- orthorhombic B2Fe3Pt (Fmm2): DFT-PBEsol E_f -0.3 eV per atom
- rhombohedral AlMo3PdTi3 (R3): DFT-PBEsol (remark: doubtful) phonon-limited in-plane resistivity ρab at 300 K 205.7 μΩ·cm, phonon contribution to the c-axis resistivity at 300 K 181.5 μΩ·cm, electron-phonon coupling constant λ 0.811, electron MFP at 300 K 1.120 nm
- hexagonal KLiS (P-6m2): DFT-r2SCAN atomic volume 23 Å³ per atom
- rhombohedral Bi2GeSnTe5 (R3m): SCAN+rVV10 atomic volume 32 Å³ per atom
- tetragonal HfNiZr2 (P4/mmm): DFT-HSE06 minimum optical phonon frequency ω_min at the Γ point (imaginary modes negative) 98.08 cm⁻¹
- monoclinic Na3O4Ta (C2/m): DFT-r2SCAN theoretical density 5.540 g cm⁻³, mean distance to the closest neighbouring atom 2.109 Å, lattice parameter along the a axis 10.86 Å, b 3.133 Å, lattice constant c 5.675 Å, angle β between the conventional lattice vectors a and c 102.8 °
- tetragonal Ag2GeMgO4 (I-4): DFT-r2SCAN E_f -1.5 eV per atom
- β′-MoO3 (P21/c), -1% (001) biaxial strain: DD-r2SCANH calculated band gap Eg 3.0 eV; vs observed: unstrained MoO3 (Pnma): optical gap 3.05 eV (direct edge, optical spectra)
- trigonal Li3O4P (P-3m1): DFT (LDA) (remark: doubtful) hole effective mass (harmonic mean over directions) 3.103 m_e
- Zr2CuSb3 (P-4m2): DFT-r2SCAN phonon-limited in-plane resistivity ρab at 300 K 29.35 μΩ·cm, phonon contribution to the c-axis resistivity at 300 K 144.7 μΩ·cm, electron-phonon coupling constant λ 0.375, electron MFP at 300 K 5.913 nm
- triclinic CdCu2GeSSe3 (P1): DFT-r2SCAN (remark: doubtful: the gap is so narrow that the bands may be inverted) hole effective mass (harmonic mean over directions) 0.212 m_e
- CaGaAlSe2S2 (P21), -0.8% biaxial strain in the (010) plane: DFT-r2SCAN atomic volume 24 Å³ per atom
- h-BN, +2.4% (0001) biaxial strain: LDA (VWN) calculated band gap Eg 3.9 eV; vs observed: unstrained BN (hexagonal, P63/mmc): band gap 5.97 eV (bulk)
- BaPb2Br5Cl (Cm): DFT-r2SCAN (remark: without LO-TO splitting) highest Γ-point phonon frequency 163 cm⁻¹
- cubic Li3Tl (Fm-3m), under an applied pressure of 3 GPa: DFT-r2SCAN calculated band gap Eg 0.0 eV
- triclinic GeInO7SiY (P1): DD-RSH-CAM+SOC calculated band gap Eg 7.2 eV